Crystal; Space group; Theory; Electronic density of states near the Fermi level (within about 0.2 eV) [states/eV per atom]; Average Fermi velocity [10⁵ m/s]
B2 RuAl; Pm-3m; MS2; 0.809; 5.345